First-principles data

Q: What does harmonic transition-state theory on optB88-vdW//rev-vdW-DF2 give for the reaction Ru(cyclo[C(C(CH3)2)CHCHC(CH3)CHCH])* → Ru* + cyclo[C(C(CH3)2)CHCHC(CH3)CHCH]* on Ru(0001) (remark: the same calculation in rev-vdW-DF2 missed its lab check on barriers; the barrier may be too low, as DFT didn't follow the whole path)?
A: The log10 k_fwd (s⁻¹) at 200 °C is 7.7, the log10 k_fwd (s⁻¹) at 300 °C is 8.4, the log10 k_fwd (s⁻¹) at 400 °C is 8.9 and the log10 of the reverse rate constant in s⁻¹ at 300 °C, per site at unit coverages is 5.0.

Task: estimate the harmonic transition-state theory on r2SCAN+rVV10//rev-vdW-DF2 result for the reaction CH3CHCH2* → CH3CHCH* + H* on Al/Sc-terminated Al3Sc(111) (remark: the same calculation in rev-vdW-DF2 missed its lab check on barriers).
Answer: log10 k_fwd (s⁻¹) at 200 °C 4.4, log10 k_fwd (s⁻¹) at 300 °C 6.0, log10 k_fwd (s⁻¹) at 400 °C 7.1, log10 of the reverse rate constant in s⁻¹ at 300 °C, per site at unit coverages 4.6 and log10 of the reactive sticking probability at 300 °C -3.2

Q: What does harmonic transition-state theory on r2SCAN+rVV10//rev-vdW-DF2 give for the CH₂CH + O → C₂H₂ + OH reaction with all species adsorbed on Pt(111) (remark: the same calculation in rev-vdW-DF2 missed its lab check on barriers)?
A: The log10 k_fwd (s⁻¹ per site, unit coverages) at 200 °C is 0.1, the log10 k_fwd (s⁻¹ per site, unit coverages) at 300 °C is 2.5, the log10 k_fwd (s⁻¹ per site, unit coverages) at 400 °C is 4.1 and the log10 of the reverse rate constant in s⁻¹ at 300 °C, per site at unit coverages is 2.0.

Q: What does harmonic transition-state theory on r2SCAN+rVV10//rev-vdW-DF2 give for the reaction CN* → C* + N* on Si-terminated PtSi(011) (axes b < a < c) (remark: the same calculation in rev-vdW-DF2 missed its lab check on barriers; the surface itself rearranges; a much lower path may exist)?
A: The log10 k_fwd (s⁻¹) at 200 °C is -29.2, the log10 k_fwd (s⁻¹) at 300 °C is -22.1, the log10 k_fwd (s⁻¹) at 400 °C is -17.1 and the log10 of the reverse rate constant in s⁻¹ at 300 °C, per site at unit coverages is 1.5.

Task: estimate the harmonic transition-state theory on rev-vdW-DF2 result for the reaction CH3* → CH2* + H* on Si-terminated TiSi(210) (axes b < c < a) (remark: this method missed its lab check on barriers).
Answer: log10 k_fwd (s⁻¹) at 200 °C 5.4, log10 k_fwd (s⁻¹) at 300 °C 6.8, log10 k_fwd (s⁻¹) at 400 °C 7.7 and log10 of the reverse rate constant in s⁻¹ at 300 °C, per site at unit coverages 5.6

Task: estimate the harmonic transition-state theory on r2SCAN+rVV10//rev-vdW-DF2 result for the reaction Al(C2H5)* → Al* + C2H5* on Al-terminated θ-CuAl2(001) (remark: the same calculation in rev-vdW-DF2 missed its lab check on barriers).
Answer: log10 k_fwd (s⁻¹) at 200 °C 7.7, log10 k_fwd (s⁻¹) at 300 °C 8.4, log10 k_fwd (s⁻¹) at 400 °C 9.0 and log10 of the reverse rate constant in s⁻¹ at 300 °C, per site at unit coverages 8.1

Q: What does harmonic transition-state theory on rev-vdW-DF2 give for the reaction MoO2(C2H5)Cl* + H* → MoO2Cl* + C2H6* on Mo(110) (remark: this method missed its lab check on barriers; further bonds break past the saddle)?
A: The log10 k_fwd (s⁻¹ per site, unit coverages) at 200 °C is 0.2, the log10 k_fwd (s⁻¹ per site, unit coverages) at 300 °C is 2.6, the log10 k_fwd (s⁻¹ per site, unit coverages) at 400 °C is 4.2 and the log10 of the reverse rate constant in s⁻¹ at 300 °C, per site at unit coverages is 5.1.

Task: estimate the harmonic transition-state theory on rev-vdW-DF2 result for the dissociation step *CH₃CH → *CH₃ + *CH on the (111) facet of Ir (remark: this method missed its lab check on barriers).
Answer: log10 k_fwd (s⁻¹) at 200 °C 3.8, log10 k_fwd (s⁻¹) at 300 °C 5.4, log10 k_fwd (s⁻¹) at 400 °C 6.6 and log10 of the reverse rate constant in s⁻¹ at 300 °C, per site at unit coverages 0.2

Q: What does harmonic transition-state theory on rev-vdW-DF2 give for the dissociation of Al(iPr-AMD)Cl₂* into AlCl₂* and iPr-AMD* on the Al/Ni-terminated NiAl(110) surface (iPr-amd: N,N'-diisopropylacetamidinate) (remark: this method missed its lab check on barriers)?
A: The log10 k_fwd (s⁻¹) at 200 °C is 8.4, the log10 k_fwd (s⁻¹) at 300 °C is 9.2, the log10 k_fwd (s⁻¹) at 400 °C is 9.8, the log10 of the reverse rate constant in s⁻¹ at 300 °C, per site at unit coverages is 9.3 and the log10 of the reactive sticking probability at 300 °C is -1.1.

Q: What does harmonic transition-state theory on RPBE//rev-vdW-DF2 give for the reaction Ti(N(CH3)2)2Cl2* + H* → Ti(N(CH3)2)2Cl* + HCl* on Si-terminated C54-TiSi2(111)?
A: The log10 k_fwd (s⁻¹ per site, unit coverages) at 200 °C is -4.0, the log10 k_fwd (s⁻¹ per site, unit coverages) at 300 °C is -0.9, the log10 k_fwd (s⁻¹ per site, unit coverages) at 400 °C is 1.2 and the log10 of the reverse rate constant in s⁻¹ at 300 °C, per site at unit coverages is 6.3.

Q: What does harmonic transition-state theory on RPBE//rev-vdW-DF2 give for the elementary step MoOCl₄* + SiI₃* → MoOCl₃* + SiClI₃* on Si-terminated tetragonal MoSi₂(112) (remark: the surface itself rearranges; a much lower path may exist)?
A: The log10 k_fwd (s⁻¹ per site, unit coverages) at 200 °C is -6.1, the log10 k_fwd (s⁻¹ per site, unit coverages) at 300 °C is -2.9 and the log10 k_fwd (s⁻¹ per site, unit coverages) at 400 °C is -0.6.

Task: estimate the harmonic transition-state theory on optB88-vdW//rev-vdW-DF2 result for the reaction TaH3(Cp)* → TaH2(Cp)* + H* on Si-terminated TaSi2(10-12) (remark: the same calculation in rev-vdW-DF2 missed its lab check on barriers; the surface itself rearranges).
Answer: log10 k_fwd (s⁻¹) at 200 °C 10.3, log10 k_fwd (s⁻¹) at 300 °C 10.8, log10 k_fwd (s⁻¹) at 400 °C 11.2 and log10 of the reverse rate constant in s⁻¹ at 300 °C, per site at unit coverages 5.6